Within MS1, an Ag3Cu(110) slab [P4/mmm] (8.0 Å film) (remark: doubtful) is found to have a D(E) averaged from about 0.2 eV below to about 0.2 eV above EF of 0.362 states/eV per atom.